Calculated properties

| Crystal | Case | Theory | Remark | Result |
|---|---|---|---|---|
| Co-decorated (10-11)[1-210] symmetric tilt grain boundary in hcp Ru | sitting substitutionally on Ru positions, solute excess counted as 1.52 solute atoms per nm² | r²SCAN | - | smallest distance between an cobalt atom and any ruthenium atom 2.49 Å; Bader charge on the cobalt solute 0.15 e; GB expansion along the plane normal, referenced to the clean GB -0.03 Å |
| elemental silicon | defect pair of an interstitial O atom and a substitutional Pt impurity, charge -1, spin 1/2, about Cs symmetry, nucleus: Si with 4 Si at 2.33 to 2.37 Å, 3.99 Å from the atom with the most spin, mean of 2 alike | PBEsol on HSE06 geometries | not a gapped ground state in this method; sensitive to the k-mesh; rough, as it's sensitive to the k-mesh; the isotropic part lacks core polarization | isotropic hyperfine constant a(²⁹Si) -7.21 MHz; silicon-29 dipolar hyperfine coupling constant (A∥ − A_iso)/2 -2.04 MHz |
| α-cristobalite SiO2(101) with 4.9 Q3 silanols per nm² | etch step (*O)2Si(OH)2 + H2O(g) + H2O(g) → (*O)Si(OH)3 + *OH + H2O(g) (H2O breaking the Si-O back bond, with a second H2O as the proton's relay; once the site has reacted with 1 H2O), 1.63 nm² surface cell | transition-state theory on ωB97M-V//r2SCAN+rVV10 | r2SCAN+rVV10 missed its lab check on barriers; a higher saddle may lie on the way | log10 of the surface reaction rate constant in s⁻¹ at 25 °C, from the adsorbed state -9.1; log10 of the surface reaction rate constant in s⁻¹ at 250 °C, from the adsorbed state -0.2; log10 of the surface reaction rate constant in s⁻¹ at 600 °C, from the adsorbed state 4.5 |
| surface reaction CO2(a) → CO(a) + O(a) on the Si termination of tetragonal MoSi2(112) in the presence of 7.3 preadsorbed O atoms per nm² | surface cell area 1.24 nm² | harmonic transition-state theory on optB88-vdW//rev-vdW-DF2 | the same calculation in rev-vdW-DF2 missed its lab check on clean surfaces' barriers; the surface itself rearranges; the layer rearranges into a lower form than its reference; the layer has a lower arrangement that the search missed; counts from the reactant's rearranged layer; the top may be too high, as its layer is in a higher form than the reactant's; may include a further rebuilding of the surface; only an estimate, as no saddle converged | log10 of the forward rate coefficient in s⁻¹ at 200 °C 3.1; log10 of the forward rate coefficient in s⁻¹ at 300 °C 4.9; log10 of the forward rate coefficient in s⁻¹ at 400 °C 6.1; 300 °C reverse rate constant per site at unit coverages, log10(k/s⁻¹) -1.1 |
| wurtzite Al0.75Sc0.25N:C,O (4.17% C and 4.17% O on an anion-site basis) | zero stress, one Al36Sc12C2N44O2 special quasirandom structure (SQS) | PBEsol | - | √(C_33^D/ρ) 8.86 km s⁻¹ |
| clean Au(111) single-crystal surface | ordered monolayer of the alkyne C20H38 (R-C≡CH → RCC* + ½ H2, R = octadecyl), Γ = 4.58 molecules nm⁻², 1/cell | BEEF-vdW on rev-vdW-DF2 geometries | not checked against measurements; without the herringbone reconstruction | per-molecule reaction energy ΔE_r (from the uncoated surface and gaseous reactant, ΔE_r < 0 favorable) -0.45 eV; work function of the bare surface 5.33 eV |
| clean monoclinic HfO2(-111) surface | F atom (bonded to 3 Hf of the surface) of reacted ClF3 (split into ClF (on O) and 2 × F (on Hf)), at a coverage of 0.76/nm² | PBEsol ΔSCF on r2SCAN+rVV10 geometries | not checked against measurements; other products may be lower | core-level shift (CLS) of F 1s with respect to the mean over the distinct F atoms bound to Cl in the free ClF3 molecule -2.48 eV |
| the gas-phase dissociative ionization e⁻ + MoO2Cl(OMe) → MoO2Cl + OCH3⁺ (rearranged) + 2 e⁻ | - | B2GP-PLYP-D3(BJ)//ωB97X-D3(BJ) | not checked against measurements | thermochemical threshold at 0 K 11.53 eV |
| a-InGaZnO4 cooled at a rate of 270 × 10¹² K/s | O atom (bonded to 2 In and 1 Ga at 1.86 to 2.11 Å), pristine structure from quench run 3 | LAK on r2SCAN geometries | such values missed their lab check; a learned potential made the glass | electric quadrupole coupling constant C_Q of the O-17 nucleus 4.07 MHz |
| an As vacancy near the interface of Al2O3 on cation-terminated In0.5Ga0.5As(001) | 4.8 Å into the In0.5Ga0.5As from interface 2, the lower cation-terminated (001) face of In0.5Ga0.5As against Al2O3, at a site bonded to 2 Ga + 2 In | HISS | one site in one model; the defect moves or rebonds away from this site; includes a wider rearrangement of the stack; not converged with the cell's size; the same calculation in HSE06 missed its lab check | effective electron correlation energy, U_eff, of the defect in charge state -2 -0.22 eV |
| solid Zr2(C8H13O3)2(OiPr)6 (C8H13O3 has SMILES CC([O-])=CC(=O)OC(C)(C)C) | crystalline molecular solid, P-1 symmetry, primitive-cell Z = 2 | rev-vdW-DF2 | this method missed its lab check on differences between like compounds; melting and decomposition are ignored; this method overstates metal-organics' vapor pressures, on average over tenfold; a very soft mode may overstate the entropy and pressure; this functional's sublimation energies depend on the pseudopotentials | base-10 logarithm of the vapor pressure in Pa at 25 °C -8.4; base-10 logarithm of the vapor pressure in Pa at 125 °C -0.6; base-10 logarithm of the vapor pressure in Pa at 175 °C 2.0; base-10 logarithm of the vapor pressure in Pa at 225 °C 4.0; sublimation temperature at 1 Torr vapor pressure 452 K |
| aqueous cleavage of the Si-O bond of Si(CH3)-O at a corner of the cage Si4O6, whose other corners bear H (a cluster model of a low-k organosilicate) by HF | 3 additional explicit water molecules, 1 M etchant, associative mechanism | PBE0-D3(BJ)/SMD//B3LYP-D4 | this method missed its lab check | ΔG‡ at 25 °C (maximum rise in G from the reactants or any prior minimum) 60.5 kJ mol⁻¹; log10(k_Eyring/s⁻¹) per bond at 25 °C with 1 mol/L etchant 2.2 |